Computed values

## Si-Ge bond breaking by F⁻(aq) in SiGe modeled as a Si(GeH₃)(OH)₂-GeH₃ cluster, 1 further explicit water, etchant at 1 mol/L, associative path
ωB97M-V/C-PCM//B3LYP-D4 results
remark: this method missed its lab check; with so few waters the separated reactants lie too high, so the etchant seems too reactive
Gibbs energy of the reactant complex relative to the separated reactants (25 °C): -19.0 kJ/mol
Gibbs energy of the first transition state relative to the separated reactants (Si-F forms, 25 °C): 6.0 kJ/mol
Gibbs energy of the first intermediate relative to the separated reactants (adduct, 25 °C): -27.0 kJ/mol
Gibbs energy of the second transition state relative to the separated reactants (Si-Ge breaks, 25 °C): -25.8 kJ/mol
Gibbs energy of the second intermediate relative to the separated reactants (with the bond broken and a new group on the center, 25 °C): -44.5 kJ/mol
Gibbs energy of the third transition state relative to the separated reactants (H transfer, 25 °C): -24.0 kJ/mol

## Ge–Si oxidation by H₂SO₅(aq) in SiGe modeled as the GeH(SiH₃)(OH)-SiH₃ cluster, 3 further explicit waters, etchant at 1 mol/L, its parts already together, one-step oxidation
r2SCAN-D4/SMD//B3LYP-D4 results
remark: this method missed its lab check
Gibbs energy of the reactant complex relative to the separated reactants (25 °C): 11.2 kJ/mol
Gibbs energy of the transition state relative to the separated reactants (Ge-O forms, Si-O forms, Ge-Si breaks, O-O breaks and 3 H transfers, 25 °C): 55.1 kJ/mol
Gibbs energy of the product complex relative to the separated reactants (25 °C): -435.5 kJ/mol

## hydrolytic cleavage of the silicon–oxygen bond of the SiO₂ model compound Si(OH)₃-OSi(OSiH₃)₃ facilitated by aqueous H₃PO₄, 3 further explicit waters, etchant at 1 mol/L, associative path
ωB97M-V/SMD//B3LYP-D4 results
remark: this method missed its lab check
Gibbs energy of the reactant complex relative to the separated reactants (25 °C): 13.3 kJ/mol
Gibbs energy of the first transition state relative to the separated reactants (Si-O forms, 25 °C): 65.0 kJ/mol
Gibbs energy of the intermediate relative to the separated reactants (adduct, 25 °C): 53.3 kJ/mol
Gibbs energy of the second transition state relative to the separated reactants (Si-O breaks and 2 H transfers, 25 °C): 68.1 kJ/mol
Gibbs energy of the product complex relative to the separated reactants (25 °C): 31.3 kJ/mol

## hydrolytic cleavage of the silicon–germanium bond of the SiGe model compound Si(OH)₃-GeH₃ facilitated by aqueous H₃PO₄, 3 further explicit waters, etchant at 1 mol/L, associative path
r2SCAN-D4/SMD//B3LYP-D4 results
remark: this method missed its lab check
Gibbs energy of the reactant complex relative to the separated reactants (25 °C): 9.7 kJ/mol
Gibbs energy of the first transition state relative to the separated reactants (Si-O forms, 25 °C): 66.1 kJ/mol
Gibbs energy of the first intermediate relative to the separated reactants (adduct, 25 °C): 63.8 kJ/mol
Gibbs energy of the second transition state relative to the separated reactants (Si-Ge breaks and H transfer, 25 °C): 80.5 kJ/mol
Gibbs energy of the second intermediate relative to the separated reactants (with the bond broken and a new group on the center, 25 °C): 54.5 kJ/mol
Gibbs energy of the third transition state relative to the separated reactants (2 H transfers, 25 °C): 45.7 kJ/mol

## the aqueous cleavage of the Hf-O bond of Hf(OH)F2-OHf(OH)3 (a cluster model of HfO2) by HF, 3 further explicit waters, etchant at 1 mol/L, a path on which the metal first binds the new group
r2SCAN-D4/SMD//B3LYP-D4 results
remark: this method missed its lab check; includes the metal's uptake of water; the metal may hold too few waters; forms with a further bridge, which can be much lower, were left out
Gibbs energy of the reactant complex relative to the separated reactants (25 °C): -97.1 kJ/mol
Gibbs energy of the first transition state relative to the separated reactants (Hf-F forms and H transfer, 25 °C): -76.6 kJ/mol
Gibbs energy of the intermediate relative to the separated reactants (with the bond whole and a new group other than water on the metal, 25 °C): -160.1 kJ/mol
Gibbs energy of the second transition state relative to the separated reactants (Hf-O breaks, 25 °C): -101.5 kJ/mol
Gibbs energy of the product complex relative to the separated reactants (25 °C): -120.5 kJ/mol

## the aqueous cleavage of the Si-H bond of SiH2(NH2)-H (a cluster model of hydrogen-rich nitride or polysilazane) by HF, 3 further explicit waters, etchant at 1 mol/L, associative path
PBE0-D3(BJ)/SMD//B3LYP-D4 results
remark: this method missed its lab check
Gibbs energy of the reactant complex relative to the separated reactants (25 °C): 6.0 kJ/mol
Gibbs energy of the first transition state relative to the separated reactants (Si-F forms, 25 °C): 24.5 kJ/mol
Gibbs energy of the first intermediate relative to the separated reactants (adduct, 25 °C): -44.1 kJ/mol
Gibbs energy of the second transition state relative to the separated reactants (Si-O forms, 25 °C): 8.3 kJ/mol
Gibbs energy of the second intermediate relative to the separated reactants (adduct, 25 °C): 4.3 kJ/mol
Gibbs energy of the third transition state relative to the separated reactants (Si-H breaks and 3 H transfers, 25 °C): 47.8 kJ/mol

## aqueous Sn–N bond scission via acid hydrolysis with H₃O⁺ in a SnF₃-NHSn(OH)₃ cluster representing the oxidized surface of tin nitride, 3 further explicit waters, etchant at 1 mol/L, hydrolysis
LC-ωPBE-D3(BJ)/SMD//B3LYP-D4 results
remark: this method missed its lab check; includes the metal's uptake of water; the metal may hold too few waters; forms with a further bridge, which can be much lower, were left out
Gibbs energy of the reactant complex relative to the separated reactants (25 °C): -170.4 kJ/mol
Gibbs energy of the transition state relative to the separated reactants (Sn-N breaks and H transfer, 25 °C): -75.5 kJ/mol
Gibbs energy of the product complex relative to the separated reactants (25 °C): -182.1 kJ/mol

## the aqueous cleavage of the Si-N bond of Si(NHSiH3)F2-NHSiH3 (a cluster model of silicon nitride) by water (helped by NH3), 3 further explicit waters, etchant at 1 mol/L, associative path
r2SCAN-D4/SMD//B3LYP-D4 results
remark: this method missed its lab check
Gibbs energy of the reactant complex relative to the separated reactants (25 °C): 23.3 kJ/mol
Gibbs energy of the first transition state relative to the separated reactants (Si-O forms and H transfer, 25 °C): 34.5 kJ/mol
Gibbs energy of the first intermediate relative to the separated reactants (adduct, 25 °C): -24.1 kJ/mol
Gibbs energy of the second transition state relative to the separated reactants (H transfer, 25 °C): -4.4 kJ/mol
Gibbs energy of the second intermediate relative to the separated reactants (adduct, 25 °C): -7.6 kJ/mol
Gibbs energy of the third intermediate relative to the separated reactants (adduct, 25 °C): 3.4 kJ/mol

## the aqueous cleavage of the Ga-O bond of Ga(OH)F(H2O)-OGa(OH)2(H2O) (a cluster model of Ga2O3) by HF, 3 further explicit waters, etchant at 1 mol/L, a path on which the metal first binds the new group
ωB97M-V/C-PCM//B3LYP-D4 results
remark: this method missed its lab check; includes the metal's uptake of water; the metal may hold too few waters; forms with a further bridge, which can be much lower, were left out
Gibbs energy of the reactant complex relative to the separated reactants (25 °C): -39.9 kJ/mol
Gibbs energy of the first transition state relative to the separated reactants (Ga-F forms and H transfer, 25 °C): -5.7 kJ/mol
Gibbs energy of the product complex relative to the separated reactants (25 °C): -34.9 kJ/mol

## the aqueous oxidation of the Si-Si bond of Si(OH)-Si at a corner of a ten-atom cage cut from silicon and capped with H, as on a (111) face (a cluster model of silicon) by ClO⁻, 3 further explicit waters, etchant at 1 mol/L, one-step oxidation
ωB97M-V/C-PCM//B3LYP-D4 results
remark: this method missed its lab check
Gibbs energy of the reactant complex relative to the separated reactants (25 °C): 14.5 kJ/mol
Gibbs energy of the transition state relative to the separated reactants (2 Si-O bonds form, Si-Si breaks and O-Cl breaks, 25 °C): 35.9 kJ/mol
Gibbs energy of the product complex relative to the separated reactants (25 °C): -471.3 kJ/mol

## H₃PO₄-promoted aqueous hydrolysis of the Si-H bond of the native-oxide-on-silicon model cluster Si(OSiH₃)₂(SiH₃)-H, 3 further explicit waters, etchant at 1 mol/L, associative path
ωB97M-V/C-PCM//B3LYP-D4 results
remark: this method missed its lab check
Gibbs energy of the reactant complex relative to the separated reactants (25 °C): 33.0 kJ/mol
Gibbs energy of the first transition state relative to the separated reactants (Si-O forms and 2 H transfers, 25 °C): 99.9 kJ/mol
Gibbs energy of the intermediate relative to the separated reactants (adduct, 25 °C): 73.0 kJ/mol
Gibbs energy of the second transition state relative to the separated reactants (Si-H breaks and H transfer, 25 °C): 106.8 kJ/mol
Gibbs energy of the product complex relative to the separated reactants (25 °C): -53.9 kJ/mol

## aqueous reaction of OH⁻ and N(CH₃)₄⁺ with Si(NH₂)(OH)₂-NH₂ (a model cluster for Si3N4) that breaks the Si–N bond, 3 further explicit waters, etchant at 1 mol/L, its parts already together, associative path
PBE0-D3(BJ)/SMD//B3LYP-D4 results
remark: this method missed its lab check
Gibbs energy of the reactant complex relative to the separated reactants (25 °C): -10.8 kJ/mol
Gibbs energy of the first transition state relative to the separated reactants (Si-O forms and H transfer, 25 °C): 51.0 kJ/mol
Gibbs energy of the first intermediate relative to the separated reactants (adduct, 25 °C): 20.2 kJ/mol
Gibbs energy of the second transition state relative to the separated reactants (H transfer, 25 °C): 33.4 kJ/mol
Gibbs energy of the second intermediate relative to the separated reactants (adduct, 25 °C): 5.4 kJ/mol
Gibbs energy of the third intermediate relative to the separated reactants (adduct, 25 °C): 5.4 kJ/mol

## aqueous cleavage of the Si-O bond of Si(CH3)2(OH)-OH (a cluster model of a low-k organosilicate) by OH⁻, 3 further explicit waters, etchant at 1 mol/L, associative path
DLPNO-CCSD(T)/CBS//B3LYP-D4 plus ωB97M-V/SMD solvation results
remark: this method missed its lab check
Gibbs energy of the reactant complex relative to the separated reactants (25 °C): 0.9 kJ/mol
Gibbs energy of the first transition state relative to the separated reactants (Si-O forms, 25 °C): 65.0 kJ/mol
Gibbs energy of the intermediate relative to the separated reactants (adduct, 25 °C): 55.8 kJ/mol
Gibbs energy of the second transition state relative to the separated reactants (Si-O breaks, 25 °C): 64.7 kJ/mol
Gibbs energy of the product complex relative to the separated reactants (25 °C): -2.5 kJ/mol

## aqueous-phase Ge–O bond scission by HF + H₃O⁺ in the SiGe model cluster GeH(SiH₃)₂-OH, 3 further explicit waters, etchant at 1 mol/L, its parts already together, associative path
r2SCAN-D4/SMD//B3LYP-D4 results
remark: this method missed its lab check; a structure keeps a stray imaginary mode
Gibbs energy of the reactant complex relative to the separated reactants (25 °C): 13.6 kJ/mol

## breaking of the Zr-O bond in a cluster model of ZrO₂, Zr(OH)₃-OZr(OH)₃, on reaction with HF in the aqueous phase, 1 further explicit water, etchant at 1 mol/L, a path on which the metal first binds the new group
LC-ωPBE-D3(BJ)/SMD//B3LYP-D4 results
remark: this method missed its lab check; includes the metal's uptake of water; the metal may hold too few waters; forms with a further bridge, which can be much lower, were left out
Gibbs energy of the reactant complex relative to the separated reactants (25 °C): -15.8 kJ/mol
Gibbs energy of the first transition state relative to the separated reactants (Zr-F forms and H transfer, 25 °C): -8.4 kJ/mol
Gibbs energy of the first intermediate relative to the separated reactants (with the bond whole and a new group other than water on the metal, 25 °C): -74.0 kJ/mol
Gibbs energy of the second transition state relative to the separated reactants (H transfer, 25 °C): -25.6 kJ/mol
Gibbs energy of the second intermediate relative to the separated reactants (with the bond whole and a new group other than water on the metal, 25 °C): -69.5 kJ/mol
Gibbs energy of the product complex relative to the separated reactants (25 °C): -32.0 kJ/mol

## Si–Ge oxidation by H₂O₂(aq) in SiGe modeled as the Si(GeH₃)(OH)₂-GeH₃ cluster, 4 further explicit waters, etchant at 1 mol/L, multistep oxidation
PBE0-D3(BJ)/SMD//B3LYP-D4 results
remark: this method missed its lab check
Gibbs energy of the reactant complex relative to the separated reactants (25 °C): 8.2 kJ/mol
Gibbs energy of the first transition state relative to the separated reactants (Si-O forms and H transfer, 25 °C): 64.1 kJ/mol
Gibbs energy of the intermediate relative to the separated reactants (adduct, 25 °C): 60.0 kJ/mol
Gibbs energy of the second transition state relative to the separated reactants (Ge-O forms, Si-Ge breaks, O-O breaks and 2 H transfers, 25 °C): 64.8 kJ/mol
Gibbs energy of the product complex relative to the separated reactants (25 °C): -439.2 kJ/mol

## hydrolysis of the Si–Ge bond in the SiGe cluster model Si(GeH₃)(OH)₂-GeH₃ by H2O in aqueous solution, no further explicit waters, etchant at 1 mol/L, direct path with no adduct
ωB97M-V/SMD//B3LYP-D4 results
remark: this method missed its lab check
Gibbs energy of the reactant complex relative to the separated reactants (25 °C): 5.7 kJ/mol
Gibbs energy of the transition state relative to the separated reactants (Si-O forms, Si-Ge breaks and H transfer, 25 °C): 123.0 kJ/mol
Gibbs energy of the product complex relative to the separated reactants (25 °C): -88.3 kJ/mol

## Si-H bond of Si(SiH₃)₂(OH)-H, a model cluster for silicon, oxidized by aqueous H₂O₂ in the presence of F⁻, 3 further explicit waters, etchant at 1 mol/L, its parts already together, multistep oxidation
LC-ωPBE-D3(BJ)/SMD//B3LYP-D4 results
remark: this method missed its lab check
Gibbs energy of the reactant complex relative to the separated reactants (25 °C): 13.1 kJ/mol
Gibbs energy of the intermediate relative to the separated reactants (adduct, 25 °C): 47.7 kJ/mol
Gibbs energy of the second transition state relative to the separated reactants (H-O forms, Si-H breaks, O-O breaks and H transfer, 25 °C): 116.1 kJ/mol
Gibbs energy of the product complex relative to the separated reactants (25 °C): -421.2 kJ/mol

## aqueous-phase Si–Cl bond breaking induced by the HF₂⁻ ion in Si(SiH₃)₃–Cl (model cluster for halogen-etched silicon), 3 further explicit waters, etchant at 1 mol/L, associative path
ωB97M-V/C-PCM//B3LYP-D4 results
remark: this method missed its lab check
Gibbs energy of the reactant complex relative to the separated reactants (25 °C): 24.1 kJ/mol
Gibbs energy of the first transition state relative to the separated reactants (Si-F forms, 25 °C): 22.4 kJ/mol
Gibbs energy of the intermediate relative to the separated reactants (adduct, 25 °C): -16.1 kJ/mol
Gibbs energy of the product complex relative to the separated reactants (25 °C): -30.3 kJ/mol

## the aqueous cleavage of the Si-Si bond of SiH(SiH3)F-SiH3 (a cluster model of silicon) by acid hydrolysis with H3O⁺, 3 further explicit waters, etchant at 1 mol/L, associative path
ωB97M-V/C-PCM//B3LYP-D4 results
remark: this method missed its lab check; probably too high, as the hydronium must stay beside the bond
Gibbs energy of the reactant complex relative to the separated reactants (25 °C): 46.4 kJ/mol
Gibbs energy of the intermediate relative to the separated reactants (adduct, 25 °C): 69.3 kJ/mol
Gibbs energy of the second transition state relative to the separated reactants (Si-Si breaks and 2 H transfers, 25 °C): 184.1 kJ/mol
Gibbs energy of the product complex relative to the separated reactants (25 °C): -49.8 kJ/mol

## the aqueous cleavage of the Al-O bond of AlF2(H2O)-OAl(OH)2(H2O) (a cluster model of Al2O3) by HF with H3O⁺, 3 further explicit waters, etchant at 1 mol/L, its parts already together, a path on which the metal first binds the new group
LC-ωPBE-D3(BJ)/SMD//B3LYP-D4 results
remark: this method missed its lab check; includes the metal's uptake of water; the metal may hold too few waters; forms with a further bridge, which can be much lower, were left out
Gibbs energy of the reactant complex relative to the separated reactants (25 °C): -70.0 kJ/mol
Gibbs energy of the first transition state relative to the separated reactants (Al-F forms, 25 °C): -53.2 kJ/mol
Gibbs energy of the intermediate relative to the separated reactants (with the bond whole and a new group other than water on the metal, 25 °C): -97.4 kJ/mol
Gibbs energy of the second transition state relative to the separated reactants (Al-O breaks, 25 °C): -56.8 kJ/mol
Gibbs energy of the product complex relative to the separated reactants (25 °C): -66.0 kJ/mol

## the aqueous oxidation of the Si-Si bond of SiH2F-SiH3 (a cluster model of silicon) by H2O2 with F⁻, 3 further explicit waters, etchant at 1 mol/L, its parts already together, multistep oxidation
DLPNO-CCSD(T)/CBS//B3LYP-D4 plus ωB97M-V/SMD solvation results
remark: this method missed its lab check
Gibbs energy of the reactant complex relative to the separated reactants (25 °C): 19.2 kJ/mol
Gibbs energy of the intermediate relative to the separated reactants (adduct, 25 °C): 20.2 kJ/mol
Gibbs energy of the second transition state relative to the separated reactants (Si-O forms, Si-Si breaks, O-O breaks and 2 H transfers, 25 °C): 44.6 kJ/mol
Gibbs energy of the product complex relative to the separated reactants (25 °C): -554.3 kJ/mol

## reaction SiF₃-SiH₂F + HF₂⁻ (Si-Si cleavage, aqueous, Si cluster model), 3 further explicit waters, etchant at 1 mol/L, associative path
LC-ωPBE-D3(BJ)/SMD//B3LYP-D4 results
remark: this method missed its lab check
Gibbs energy of the reactant complex relative to the separated reactants (25 °C): 28.6 kJ/mol
Gibbs energy of the first transition state relative to the separated reactants (Si-O forms and H transfer, 25 °C): 32.0 kJ/mol
Gibbs energy of the first intermediate relative to the separated reactants (adduct, 25 °C): -6.6 kJ/mol
Gibbs energy of the second transition state relative to the separated reactants (Si-F forms, Si-O breaks and 3 H transfers, 25 °C): 19.9 kJ/mol
Gibbs energy of the second intermediate relative to the separated reactants (adduct, 25 °C): -21.9 kJ/mol
Gibbs energy of the third transition state relative to the separated reactants (Si-F forms and H transfer, 25 °C): -2.9 kJ/mol

## the aqueous oxidation of the Ge-Si bond of GeH(SiH3)(OH)-SiH3 (a cluster model of SiGe) by peracetic acid with HF, 3 further explicit waters, etchant at 1 mol/L, its parts already together, multistep oxidation
r2SCAN-D4/SMD//B3LYP-D4 results
remark: this method missed its lab check
Gibbs energy of the reactant complex relative to the separated reactants (25 °C): 18.3 kJ/mol
Gibbs energy of the first transition state relative to the separated reactants (Si-O forms and 3 H transfers, 25 °C): 54.7 kJ/mol
Gibbs energy of the intermediate relative to the separated reactants (with the bond whole, 25 °C): 51.1 kJ/mol
Gibbs energy of the second transition state relative to the separated reactants (Ge-O forms, Ge-Si breaks, O-O breaks and 3 H transfers, 25 °C): 38.7 kJ/mol
Gibbs energy of the product complex relative to the separated reactants (25 °C): -426.3 kJ/mol